- RbBiMo2O8 (P-3m1): r²SCAN shear modulus 11 GPa, Young's modulus 29 GPa